Computed values

With r2SCAN meta-GGA, we obtain for Dy3GaS6 (Cmc21) an electron effective mass of 0.82 m_0. Calculations on orthorhombic CrAmO3 (Pnma) with r²SCAN+U yield an electron effective mass of 6.00 m_0. With r2SCAN meta-GGA, we obtain for orthorhombic AgCrGeS3 (Cmcm) an electron effective mass of 1.20 m_0. Calculations on hexagonal CsUTe2 (P63/mmc) with r²SCAN+rVV10 yield an electron effective mass of 0.51 m_0. With r²SCAN+U, we obtain for triclinic VWO4 (P-1) an electron effective mass of 2.40 m_0. With r²SCAN+rVV10, we obtain for C2H10K4N2OPbSe4 (P-1) an electron effective mass of 1.70 m_0. Calculations on monoclinic La3YTe6 (P21/c) with r²SCAN+rVV10 yield an electron effective mass of 1.20 m_0. With r²SCAN+U+rVV10, we obtain for monoclinic VCl2·2H2O (C2/m) an electron effective mass of 2.00 m_0. Calculations on InO(OH) (Pmn21) with r2SCAN meta-GGA yield an electron effective mass of 0.27 m_0. Calculations on monoclinic CaYCuS3 (P21/m) with r2SCAN meta-GGA yield an electron effective mass of 0.55 m_0. Calculations on rhombohedral Sn21O6(OH)14Cl16 (R32) with r2SCAN meta-GGA yield an electron effective mass of 2.90 m_0. With r2SCAN meta-GGA, we obtain for orthorhombic LiCuPa2S5 (Cmc21) an electron effective mass of 1.20 m_0. Calculations on rhombohedral Cs4KTl3Br8 (R-3m) with r²SCAN+rVV10 yield an electron effective mass of 0.54 m_0. Calculations on monoclinic Li3DyY2S6 (C2/m) with r2SCAN meta-GGA yield an electron effective mass of 0.49 m_0. Calculations on rhombohedral Sr3GaN3 (R3m) with r2SCAN meta-GGA yield an electron effective mass of 0.28 m_0. With r²SCAN+rVV10, we obtain for triclinic C32H28Cl4CuN6O2 (P-1) an electron effective mass of 17.00 m_0.